Simulation summary

Crystal & System & Method & Remark & Result \\
\hline
crystalline Re3Zr on an a-HfO2 substrate & - & r2SCAN & a learned potential made the glass; this method failed its lab check & effective work function of the metal on the dielectric 4.025 eV \\
Cu3Sn (100) (Pmmn) on a tantalum disilicide (0001) (P6_422) substrate & - & r²SCAN+rVV10 & - & ideal work of separation (W_sep) 3.05 J/m²; shortest distance across the interface 2.41 Å; contact potential difference Φ(Cu3Sn) − Φ(TaSi2) 0.47 eV \\
nickel (001)/aluminum fluoride (01−12) (rhombohedral trifluoride type) interface & - & r²SCAN+rVV10 & this method failed a lab check: a work of adhesion's change between two substrates & separation work 0.55 J/m²; W_adh (upper limit 2 × metal surface energy) 0.55 J/m²; contact angle 144 ° \\
interface of InAsP (P fraction 0.5625) with InGaAs (In fraction 0.8125) (substrate: InP(001)) & - & HSE06+SOC & - & band offset CBM(In0.8125Ga0.1875As) − CBM(InAs0.4375P0.5625) -0.225 eV; band offset VBM(InAs0.4375P0.5625) − VBM(In0.8125Ga0.1875As) -0.250 eV; computed band gap of InAs0.4375P0.5625 0.896 eV; computed band gap of In0.8125Ga0.1875As 0.421 eV \\
MoSeTe/WTeSe bilayer & - & r²SCAN+rVV10 with HSE06 band edges & - & band offset CBM(MoSeTe) − CBM(WTeSe) 0.448 eV \\
nickel antimonide/aluminum phosphide (001) Schottky contact & - & r2SCAN & - & interface energy E_int 1.12 J/m² \\
crystalline Mo3TaC4 on an a-HfSiO4 substrate, interfacial oxygen 4.5 nm⁻² & - & r²SCAN with HSE06 band edges & a learned potential made the glass; doubtful & p-type Schottky barrier 3.926 eV \\
a-Hf0.6Ca0.4O1.37N0.15 gate dielectric on 4H-SiC & - & r2SCAN & a learned potential made the glass & density ρ of the insulating film 6.689 g cm⁻³; ε_inf (insulator) 3.858 \\
tantalum pentoxide (100) (C2/c) on a calcium stannate (0001) (R-3) substrate & - & r²SCAN+rVV10 & - & ideal work of separation (W_sep) 0.80 J/m²; shortest distance across the interface 2.25 Å; interface dipole 2.83 eV \\
MgB2 on β-Ga2O3(-201) & - & r2SCAN & - & interface energy E_int -2.32 J/m² \\
Cmcm TaB(010) on Pm-3m BaMoO3(100) & - & r²SCAN+rVV10 & - & ideal work of separation (W_sep) 3.78 J/m²; shortest distance across the interface 2.09 Å; contact potential difference Φ(TaB) − Φ(BaMoO3) 1.21 eV \\
P21/c Ba2Bi2O5(10-1) on F-43m AlP(110) & - & r²SCAN+rVV10 & - & ideal work of separation (W_sep) 0.49 J/m²; shortest distance across the interface 1.77 Å; interface dipole -1.42 eV \\
tungsten sulfoselenide/MoSSe bilayer & - & r²SCAN+rVV10 & - & binding energy between the layers 17.64 meV/Å²; interface spacing 3.504 Å; interface dipole 0.036 eV \\
Ce(001) on YF3(010) (β-YF3 structure) & - & r²SCAN+rVV10 & - & equilibrium interface separation deq 2.09 Å \\
interstitial Na at the Si0.5Ge0.5/Si(001) interface & 1.69×10¹⁴ per cm² & HSE06 & the alloy is an ordered stand-in & ΔE (interstitial in Si bulk minus main interface site) 0.21 eV; energy difference, interfacial interstitial minus principal interface site 0.00 eV; relative energy of an interstitial in the bulk of Si0.5Ge0.5 (main interface site as zero) -0.03 eV \\
gallium (010)/dimolybdenum nitride (001) (anti-anatase type) interface & - & r²SCAN+rVV10 & - & equilibrium interface separation deq 2.18 Å \\
interface of SiGe (Ge fraction 0.15625) with SiGe (Ge fraction 0.5) (substrate: Si0.5Ge0.5(110)) & - & HSE06+SOC & - & band offset CBM(Si0.5Ge0.5) − CBM(Si0.84375Ge0.15625) 0.214 eV; band offset VBM(Si0.84375Ge0.15625) − VBM(Si0.5Ge0.5) -0.207 eV; computed band gap of Si0.84375Ge0.15625 0.984 eV; computed band gap of Si0.5Ge0.5 0.991 eV \\
molybdenum (100) (Im-3m) on a tribarium silicate (001) (I4/mcm) substrate & - & r²SCAN+rVV10 & this method failed a lab check: work of separation & ideal work of separation (W_sep) 1.41 J/m² \\
vanadium (110) (Im-3m) on a magnesium orthosilicate (100) (Pnma) substrate & - & r²SCAN+rVV10 & - & shortest distance across the interface 2.14 Å; interface dipole 3.02 eV \\
film of lithium orthoniobate (100) (I-43m) on KPrS2 (10-14) (R-3m) & - & r²SCAN+rVV10 with HSE06 band edges & 4f levels left out & band offset VBM(Li3NbO4) − VBM(KPrS2) -2.18 eV; band offset CBM(Li3NbO4) − CBM(KPrS2) 0.23 eV \\
Mo2N on SiGe(001) & - & r2SCAN & - & interface energy E_int 1.10 J/m² \\
crystalline Mo3Os on an a-HfO2 substrate & - & r2SCAN & a learned potential made the glass; this method failed its lab check & effective work function of the metal on the dielectric 4.087 eV \\
iridium oxide (100) (P4_2/mnm) on top of ZrGeTe4 (010) (Cmc2_1) & - & r²SCAN+rVV10 with HSE06 band edges & this method failed a lab check: a barrier's change between two metals on one substrate & n-type Schottky barrier 0.57 eV; p-type Schottky barrier 0.07 eV \\
a-SiO2/largely crystalline HfO2 with a dipole layer of mixed oxide, 75% Nb plus 25% Y & - & r²SCAN with HSE06's opening & a learned potential made the glass & computed band gap of the slab 4.328 eV \\
crystalline Nb3Cr on amorphous ZrO2 & - & r2SCAN & a learned potential made the glass & vacuum work function of the separated metal slab 4.367 eV; W_sep (unrelaxed) 3.583 J/m² \\
zinc silicon nitride (010) (Pna2_1) on a beryllium selenide (100) (F-43m) substrate & - & r²SCAN+rVV10 & - & ideal work of separation (W_sep) 2.18 J/m²; shortest distance across the interface 1.59 Å; interface dipole 0.20 eV \\
BaPd (111) (Cmcm) on a SrNb6O16 (010) (Amm2) substrate & - & r²SCAN+rVV10 & - & shortest distance across the interface 2.52 Å; interface dipole -3.19 eV \\
Sb_Si at the ScSi(010)/Si(001) interface & 0.42×10¹⁴ per cm² & r2SCAN & the Fermi level reaches a band edge; an idealized interface; this method failed its lab check & Schottky barrier height change for electrons relative to the clean interface 0.00 eV \\
film of magnesium cyanamide (11-20) (R-3m) on germanium selenide (100) (Pnma) & - & r²SCAN+rVV10 with HSE06 band edges & - & band offset VBM(MgCN2) − VBM(GeSe) -1.19 eV; band offset CBM(MgCN2) − CBM(GeSe) 2.50 eV \\
MoSTe on WTeSe & - & HSE06 with r²SCAN's spin-orbit shift & - & computed band gap of WTeSe 1.493 eV; computed band gap of MoSTe 1.490 eV \\
film of gadolinium orthogallate (001) (Pnma) on boron phosphide (110) (F-43m) & - & r²SCAN+rVV10 with HSE06 band edges & 4f levels left out & band offset VBM(GdGaO3) − VBM(BP) -3.54 eV; band offset CBM(GdGaO3) − CBM(BP) 0.33 eV \\
chromium monoboride (010) (Cmcm) on an aluminum antimonide (100) (F-43m) substrate & - & r²SCAN+rVV10 & - & shortest distance across the interface 2.21 Å; interface dipole -0.71 eV \\